Computed values

At the r2SCAN on HSE06 geometries level, a complex of a W-on-Hf substitution and H in an interstitial position ($\mathrm{W_{Hf}}$–$\mathrm{H_{i}}$) in ordered Hf$_{0.5}$Zr$_{0.5}$O$_{2}$ [Pc, no. 7] (polar orthorhombic phase, Hf and Zr in alternate (001) planes, charge -2, spin 1/2, about C1 symmetry, nucleus: Zr with 7 O at 2.05 to 2.22 Å, 3.44 Å from the atom with the most spin) (remark: hardly checked against measurements for such a metal; the isotropic part is numerically unsure by about 3 MHz; the isotropic part lacks core polarization; in a test radical the isotropic part was over 25% off the all-electron value) shows an isotropic ⁹¹Zr hyperfine coupling a of -9.36 MHz.

At the harmonic transition-state theory on rev-vdW-DF2 level, the reaction acac* → CH3C(CH)O* + CH3CO* on Al/Cu-terminated η2-CuAl(001) (axes b < c < a) (acac: acetylacetonate) (remark: this method missed its lab check on barriers) shows a log10 of the forward rate constant in s⁻¹ (200 °C) of 7.0, a log10 of the forward rate constant in s⁻¹ (300 °C) of 7.8, a log10 of the forward rate constant in s⁻¹ (400 °C) of 8.3 and a log10 of the backward rate constant in s⁻¹ (300 °C, per site at unit coverages) of 7.2.

At the r²SCAN level, F1 Li1 [Fm-3m, no. 225] ([110] tensile deformation with full transverse and shear relaxation) (remark: past the first instability in r2SCAN) shows a transverse strain (along [001], at 15% tensile strain) of -4.5 %, a transverse strain (along [001], at 17.5% tensile strain) of -5.1 %, a transverse strain (along [001], at 20% tensile strain) of -5.8 %, a transverse strain (along [001], at 22.5% tensile strain) of -6.3 %, a transverse strain (along [001], at 25% tensile strain) of -6.9 % and a transverse strain (along [001], at 27.5% tensile strain) of -7.4 %.

According to optB88-vdW//rev-vdW-DF2, the reaction cyclo[C(CH3)N(CH3)SiH2N(CH3)]* → SiH2N(C(CH3)(NCH3))(CH3)* on Ni/Si-terminated NiSi(010) (axes b < a < c) (remark: not checked against measurements) has a reaction energy (each species adsorbed separately) of -0.12 eV.

According to HSE, Ta in an interstitial position ($\mathrm{Ta_{i}}$) in ferroelectric LiNbO$_{3}$ [R3c, no. 161] (remark: a lower state may be missing; spin-orbit coupling matters here, and is left out; less sure for a partly filled d or f shell; an unsure finite-size correction; a charge may not be stable; the host's gap is unsure; the guest may have taken a host atom's site; this method missed its lab check) has a transition level below conduction band (+5/+4) of 0.94 eV.

According to PBEsol at r2SCAN's lattice, a complex of a F-on-O substitution and a N-on-O substitution ($\mathrm{F_{O}}$–$\mathrm{N_{O}}$) in bixbyite Sc$_{2}$O$_{3}$ (q = 0, point group C1) has a mean distance from N to 4 Sc neighbours (for the defect's N) of 2.073 Å and a mean distance from F to 2 Sc neighbours (for the defect's F) of 2.176 Å.

According to harmonic transition-state theory on optB88-vdW//rev-vdW-DF2, the reaction H2O* → OH* + H* on Ru(0001) precovered with 2.9 CH2CHCH2 per nm² (1.02 nm² cell) (remark: the same calculation in rev-vdW-DF2 missed its lab check on clean surfaces' barriers) has a log10 of the forward rate constant in s⁻¹ (200 °C) of 7.5, a log10 of the forward rate constant in s⁻¹ (300 °C) of 8.4, a log10 of the forward rate constant in s⁻¹ (400 °C) of 9.0 and a log10 of the backward rate constant in s⁻¹ (300 °C, per site at unit coverages) of 3.9.

At the HSE06 on r2SCAN geometries level, an O atom (bonded to 2 In and 1 Ga; 3.84 Å from the defect) at an O vacancy holding two H (charge +2; as one H on metal and a hydroxyl; the missing O was bonded to 2 In and 2 Ga; nearest metals Ga at 2.0 Å, In at 2.3 Å, Ga at 2.3 Å, In at 3.0 Å and In at 3.3 Å) in In-Ga-O in the amorphous phase (In:Ga at. ratio 1:1) (remark: such values missed their lab check; a learned potential made the glass) shows a quadrupole coupling C_Q of ¹⁷O of 5.18 MHz.

At the RPBE level, Al diffusion along the Σ5 (001) twist grain boundary in bcc Mo (remark: the same calculation in r2SCAN missed its lab check) shows an energy of the substitutional Al above the most stable state of Al there of 0.00 eV, an energy of the pair of substitutional Al and a vacancy on Mo sites above the most stable state of Al there of 1.33 eV and an energy of the Al interstitial or interstitialcy above the most stable state of Al there of 1.36 eV.

At the r²SCAN level, Pt on W's site in amorphous W50Si20N30 (mean over sites) (remark: not checked against measurements; a learned potential made the glass; sites were chosen for an easy hop of the host's atom) shows a barrier to hop into a neighbouring W vacancy of 0.60 eV.

At the r2SCAN+rVV10 level, the reaction Si-C + HCl → Si-Cl + H-C of one molecule with one Si-C bond in H-free amorphous silicon oxycarbide with 9 at.% C (Si$_{42}$C$_{10}$O$_{64}$ model) (one 1.88 Å Si–C bond chosen for a low-energy product, attacked Si bonded to 3 O + 1 C, leaving C bonded to 4 Si, its other bonds at 108°, 110° and 128° to the reacting bond) (remark: this method missed its lab check on reaction energies; the glass is a bond-switching model) shows a free energy of reaction (each gas at 1 bar, 25 °C) of -1.23 eV, a free energy of reaction (each gas at 1 bar, 400 °C) of -0.63 eV and a free energy of reaction (each gas at 1 bar, 900 °C) of 0.16 eV.

At the TASK on r2SCAN geometries level, GaSb (F-43m) with Ca on 3.12% of the Ga sites (5.5×10²⁰ cm⁻³) (periodic array of neutral dopants, at the undoped r2SCAN+rVV10 lattice, site symmetry 3m, no spin-orbit coupling) (remark: the same calculation in HSE06 missed its lab check; another form is close in energy, and other methods may prefer it) shows a rise of the absorption edge (undoped host with as many holes in rigid bands) of 0.504 eV, an optical effective mass (undoped host with as many holes in rigid bands) of 0.306 m_e and a unscreened plasma energy (undoped host with as many holes in rigid bands) of 1.57 eV.